Relaxed structures from a DFT study of interstitial Cl in Al8SbAs7 (F-43m)

They can include metastable forms and reference structures, such as a clean host or a free molecule. Learned potentials proposed many of the starting structures, and made any amorphous part.

A periodic cell (Al32As28ClSb4, charge +1), relaxed in DD-RSH-CAM:
65
Lattice="0 11.485 0 -11.485 0 0 0 0 11.485" pbc="T T T"
As -2.893 2.865 0.013
As -0.003 5.751 0.002
Al -7.612 10.465 1.027
Al -4.104 7.137 1.286
Al -4.336 1.42 1.433
Al -10.15 1.67 1.388
Al -1.472 4.338 1.417
Al -10.063 7.179 1.44
Al -7.239 4.242 1.47
Al -1.471 10.004 1.468
As -8.841 0.214 2.806
As -5.743 2.873 2.849
As -2.879 11.454 2.85
As -0.084 2.945 2.881
As -8.593 5.743 2.854
As -2.883 5.749 2.916
As -11.483 8.618 2.854
Cl -6.752 9.648 2.883
As -5.188 8.028 3.263
Al -7.251 1.49 4.196
Al -9.972 4.235 4.238
Al -1.44 1.406 4.29
Al -4.316 4.259 4.326
Al -1.446 7.23 4.267
Al -10.059 10.062 4.267
Al -4.025 9.921 4.396
Al -7.149 6.956 4.454
Sb -5.734 11.432 5.65
As -8.599 2.849 5.734
As -2.859 2.842 5.722
Sb -11.458 5.713 5.736
As -8.575 8.601 5.673
As -11.477 11.479 5.721
As -5.703 5.611 5.862
As -2.727 8.554 5.889
Al -10.062 1.432 7.149
Al -4.272 1.46 7.178
Al -7.199 4.249 7.221
Al -1.49 4.232 7.219
Al -4.283 7.131 7.212
Al -9.966 7.242 7.184
Al -7.229 9.987 7.191
Al -1.372 10.081 7.227
As -8.609 0.004 8.565
As -2.886 0.011 8.587
As -5.732 2.841 8.582
As -11.479 2.869 8.598
As -8.62 5.75 8.588
As -2.847 5.714 8.631
As -11.457 8.598 8.58
As -5.731 8.615 8.569
Al -7.235 7.258 9.935
Al -10.019 10.005 9.921
Al -7.188 1.466 9.978
Al -1.526 1.515 9.964
Al -4.258 4.219 9.972
Al -10.072 4.34 10.019
Al -1.396 7.169 10.016
Al -4.328 10.056 9.996
Sb -0.018 0.016 11.425
As -5.748 0.06 11.388
As -8.617 2.912 11.419
Sb -5.777 5.732 11.427
As -8.683 8.598 11.405
As -2.819 8.661 11.398

A periodic cell (Al32As28ClSb4, net moment 1 μB), relaxed in DD-RSH-CAM:
65
Lattice="0 11.485 0 -11.485 0 0 0 0 11.485" pbc="T T T"
Al -7.637 10.407 1.081
Al -4.318 1.439 1.432
Al -10.113 1.654 1.412
Al -1.402 4.282 1.39
Al -4.1 7.138 1.432
Al -10.021 7.204 1.41
Al -7.229 4.272 1.471
Al -1.459 10.007 1.467
Cl -7.265 8.988 2.65
As -2.841 0.016 2.842
As -8.794 0.229 2.81
As -5.717 2.908 2.841
As -11.457 8.627 2.849
As -0.038 2.929 2.886
As -2.776 5.656 2.854
As -8.575 5.762 2.87
As -4.972 7.944 3.505
Al -7.25 1.545 4.179
Al -9.971 4.273 4.232
Al -1.477 7.241 4.232
Al -1.414 1.427 4.3
Al -4.276 4.297 4.316
Al -4.093 10.013 4.335
Al -10.016 10.07 4.266
Al -7.093 7.025 4.443
Sb -5.777 11.477 5.643
As -2.856 2.845 5.732
As -8.603 2.884 5.729
Sb -11.474 5.746 5.727
As -8.583 8.595 5.716
As -11.46 11.482 5.723
As -2.764 8.615 5.828
As -5.702 5.6 5.872
Al -10.052 1.452 7.136
Al -4.283 1.467 7.185
Al -7.179 4.237 7.235
Al -1.487 4.248 7.218
Al -9.977 7.241 7.206
Al -4.274 7.154 7.176
Al -7.23 9.996 7.197
Al -1.392 10.082 7.201
As -8.603 0.033 8.561
As -2.898 0 8.586
As -5.731 2.833 8.631
As -11.475 2.878 8.593
As -8.605 5.744 8.586
As -2.852 5.736 8.625
As -5.715 8.63 8.563
As -0.024 8.593 8.563
Al -10.085 10.046 9.849
Al -1.539 1.52 9.946
Al -7.243 7.286 9.925
Al -7.175 1.438 10.032
Al -10.052 4.338 10.017
Al -4.274 4.271 9.993
Al -1.411 7.171 10.043
Al -4.318 10.042 10.031
As -8.757 8.648 11.282
Sb -0.025 0.045 11.425
As -8.604 2.915 11.433
As -2.837 8.634 11.449
As -5.746 0.01 11.463
As -2.893 2.879 11.473
As -11.46 5.751 11.476
Sb -5.772 5.809 11.463

A periodic cell (Al32As28ClSb4, charge -1), relaxed in DD-RSH-CAM:
65
Lattice="0 11.485 0 -11.485 0 0 0 0 11.485" pbc="T T T"
As -5.736 0.003 -0.001
Sb -0.008 0.005 0.007
Sb -5.734 5.731 0.006
As -0.01 5.728 0.009
As -8.615 8.609 0
Al -10.057 7.166 1.423
Al -7.172 10.051 1.418
Al -9.936 1.476 1.48
Al -4.282 1.455 1.452
Al -7.29 4.259 1.479
Al -1.463 4.274 1.462
Al -4.262 7.285 1.48
Al -1.479 9.932 1.479
As -11.341 2.868 2.87
As -5.873 2.873 2.865
Cl -2.868 2.863 2.868
As -8.611 5.779 2.87
As -2.871 5.879 2.87
As -11.444 8.611 2.87
As -5.778 8.614 2.868
As -2.866 11.346 2.865
As -8.609 11.445 2.869
Al -7.282 1.481 4.256
Al -1.453 1.456 4.28
Al -9.936 4.259 4.262
Al -4.285 4.288 4.285
Al -7.172 7.172 4.318
Al -1.48 7.285 4.261
Al -4.258 9.94 4.257
Al -10.053 10.052 4.318
Sb -5.728 0.009 5.728
As -0.001 0.003 5.734
As -5.737 5.74 5.736
Sb -0.007 5.73 5.733
As -8.612 8.613 5.739
As -8.609 2.869 5.777
As -2.869 8.614 5.777
As -2.866 2.873 5.874
Al -10.052 1.42 7.17
Al -7.173 4.319 7.172
Al -9.997 7.227 7.229
Al -4.319 7.172 7.171
Al -7.227 9.997 7.226
Al -1.419 10.051 7.17
Al -4.258 1.48 7.282
Al -1.48 4.259 7.29
As -11.443 2.868 8.611
As -5.779 2.869 8.608
As -8.615 5.738 8.614
As -2.871 5.78 8.611
As -5.74 8.613 8.611
As -0.001 8.609 8.614
As -2.869 11.445 8.608
As -8.611 11.484 8.611
Al -1.48 1.476 9.935
Al -4.263 4.259 9.934
Al -7.23 7.227 9.996
Al -9.997 9.994 9.996
Al -7.171 1.42 10.051
Al -10.057 4.315 10.057
Al -1.424 7.166 10.056
Al -4.319 10.052 10.052
As -2.871 2.868 11.34
As -8.611 2.868 11.444
As -2.871 8.611 11.444
